First-principles data

| Crystal | Case | Method | Remark | Initial-state Ga 1s binding-energy shift (relative to its element's mean in the defect-free film) [eV] | Initial-state Ga 1s binding-energy shift (relative to the same atom without the defect) [eV] |
|---|---|---|---|---|---|
| Ga₂O₃ in the amorphous phase | Ga atom (with a share of the trapped electrons; neighbours O at 1.92, 2.03, 2.10 and 2.14 Å; nearest metal Ga at 2.52 Å; 2.58 Å from the defect) at an O vacancy holding one H (charge -1; as H on metal; the missing O was bonded to 3 Ga; nearest metals Ga at 2.0 Å, Ga at 2.0 Å, Ga at 2.6 Å, Ga at 2.7 Å and Ga at 3.0 Å) | r2SCAN meta-GGA | not checked against measurements; a learned potential made the glass; metals trap two of the electrons; without the cell's charged background, about 0.2 eV higher per unit of positive charge; with the core hole its sign may differ | 0.17 | -0.03 |
| amorphous Ga-Zn oxide (Ga:Zn = 5:1) | Ga atom (bonded to 4 O; 2.40 Å from the defect) at interstitial H (charge -1; as a hydroxyl; nearest metals Ga at 2.3 Å, Ga at 2.4 Å, Ga at 2.6 Å, Ga at 2.7 Å and Zn at 3.1 Å) | r2SCAN meta-GGA | not checked against measurements; a learned potential made the glass; metals trap two of the electrons; without the cell's charged background, about 0.2 eV higher per unit of positive charge; with the core hole its sign may differ | 0.03 | 0.07 |
| amorphous In-Ga-O with In:Ga = 1:2 | Ga atom (with a share of the trapped electrons; neighbours O at 1.87, 1.89 and 1.91 Å; nearest metal Ga at 2.53 Å; 2.46 Å from the defect) at interstitial H (charge -1; as a hydroxyl; nearest metals Ga at 2.5 Å, Ga at 2.6 Å, In at 2.6 Å, Ga at 2.8 Å and In at 2.8 Å) | r2SCAN meta-GGA | not checked against measurements; a learned potential made the glass; metals trap two of the electrons, and in HSE06 such forms are almost never as stable as charge +1; includes a lasting rearrangement of the glass; without the cell's charged background, about 0.2 eV higher per unit of positive charge; with the core hole its sign may differ | -0.05 | 0.05 |
| amorphous InGaZnO_x (In/Ga/Zn molar ratio 1/4/1) | Ga atom (neighbours O at 1.84, 1.85 and 1.85 Å; H at 1.54 Å; nearest metal Zn at 2.90 Å; 1.54 Å from the defect) at an O vacancy with one H 2.0 Å away (charge -1; as H on metal; the missing O was bonded to 1 In and 2 Ga; the metals nearest to the vacant site are Ga at 1.5 Å, In at 1.6 Å, Ga at 2.3 Å, Ga at 3.3 Å and Zn at 3.6 Å) | r2SCAN meta-GGA | not checked against measurements; a learned potential made the glass; metals trap two of the electrons, and in HSE06 such forms are almost never as stable as charge +1; without the cell's charged background, about 0.2 eV higher per unit of positive charge; with the core hole its sign may differ | -0.15 | -0.16 |
| amorphous Ga-Zn-O with Ga:Zn = 2:1 | Ga atom (bonded to 5 O; to 4 O without the defect; 3.23 Å from the defect) at an O vacancy holding one H (charge -1; as H on metal; the missing O was bonded to 2 Ga and 1 Zn; nearest metals Zn at 1.8 Å, Ga at 1.8 Å, Ga at 2.4 Å, Ga at 3.0 Å and Ga at 3.2 Å) | r2SCAN meta-GGA | not checked against measurements; a learned potential made the glass; it may ionize in a larger cell; metals trap two of the electrons; without the cell's charged background, about 0.2 eV higher per unit of positive charge; with the core hole its sign may differ | -0.61 | -0.51 |
| amorphous Ga-Zn oxide (Ga:Zn = 1:1) | Ga atom (bonded to 5 O; 2.30 Å from the defect) at interstitial H (charge +1; as a hydroxyl; nearest metals Zn at 2.3 Å, Ga at 2.3 Å, Zn at 2.4 Å, Ga at 2.6 Å and Ga at 2.6 Å) | r2SCAN meta-GGA | not checked against measurements; a learned potential made the glass; without the cell's charged background, about 0.2 eV higher per unit of positive charge; with the core hole its sign may differ | -0.34 | 0.13 |